First-principles data

When BaSrGeO4 in P21/m is calculated with r2SCAN, the slope of Eg versus pressure is 98.3 meV/GPa, the computed volume deformation potential of the band gap aV is -5.26 eV, the computed direct-gap volume deformation potential aV is -5.26 eV and the bulk modulus is 53.5 GPa.
We ran r2SCAN on Ag2SnGeS4 in Ama2 and found that its slope of Eg versus pressure is -76.9 meV/GPa, its computed volume deformation potential of the band gap aV is 2.37 eV, its computed direct-gap volume deformation potential aV is 2.16 eV and its bulk modulus is 30.9 GPa.
When LiZn(CO3)(OH) in Pmn21 is calculated with r2SCAN, the slope of Eg versus pressure is 69.2 meV/GPa, the computed volume deformation potential of the band gap aV is -4.05 eV, the computed direct-gap volume deformation potential aV is -4.09 eV and the bulk modulus is 58.5 GPa.
We ran r²SCAN+rVV10 on C₁₀H₈Br₂CuN₂ in C2/c and found that its slope of Eg versus pressure is -16.1 meV/GPa, its computed volume deformation potential of the band gap aV is 0.24 eV, its computed direct-gap volume deformation potential aV is 0.80 eV, its d ln M/d ln V is 0.03 and its bulk modulus is 14.7 GPa.
When GeTeSe in P1 is calculated with r²SCAN+rVV10, the slope of Eg versus pressure is -105 meV/GPa, the computed volume deformation potential of the band gap aV is 2.07 eV, the computed direct-gap volume deformation potential aV is -0.04 eV and the bulk modulus is 19.6 GPa.
We ran r²SCAN+rVV10 on Ca₂Al₂Se₅ in P-3m1 and found that its slope of Eg versus pressure is 72.8 meV/GPa, its computed volume deformation potential of the band gap aV is -2.61 eV, its computed direct-gap volume deformation potential aV is -2.61 eV and its bulk modulus is 35.8 GPa.
When C₁₆H₁₀O₁₀Zn₂ in P-1 is calculated with r²SCAN+rVV10, the slope of Eg versus pressure is -91.7 meV/GPa, the computed volume deformation potential of the band gap aV is 1.98 eV, the computed direct-gap volume deformation potential aV is 2.03 eV and the bulk modulus is 21.6 GPa.
We ran r²SCAN+U on CrV5O12 in C2 and found that its slope of Eg versus pressure is -34.0 meV/GPa, its computed volume deformation potential of the band gap aV is 2.51 eV, its computed direct-gap volume deformation potential aV is 2.77 eV, its d ln M/d ln V is 0.15 and its bulk modulus is 73.9 GPa.
When RbK₂Tl₃Cl₆ in C2/m is calculated with r²SCAN+rVV10, the slope of Eg versus pressure is -33.0 meV/GPa, the computed volume deformation potential of the band gap aV is 0.73 eV, the computed direct-gap volume deformation potential aV is 0.73 eV and the bulk modulus is 22.1 GPa.
When TlFeI3 in Pnma is calculated with r²SCAN+U+rVV10, the slope of Eg versus pressure is -102 meV/GPa, the computed volume deformation potential of the band gap aV is 2.40 eV, the computed direct-gap volume deformation potential aV is 2.34 eV, the d ln M/d ln V is 0.03 and the bulk modulus is 23.6 GPa.
We ran r2SCAN on CsCu₃O₂ in P-3m1 and found that its slope of Eg versus pressure is 57.5 meV/GPa, its computed volume deformation potential of the band gap aV is -1.15 eV, its computed direct-gap volume deformation potential aV is -1.17 eV and its bulk modulus is 19.9 GPa.
We ran r²SCAN+rVV10 on CsLiPaTe₃ in P2₁/m and found that its slope of Eg versus pressure is -34.5 meV/GPa, its computed volume deformation potential of the band gap aV is 0.67 eV, its computed direct-gap volume deformation potential aV is 0.62 eV, its d ln M/d ln V is 0.14 and its bulk modulus is 19.4 GPa.